Li$_{2}$Cd$_{2}$Sn in P4/mbm; PBEsol; volume per atom: 19.7 Å^3/atom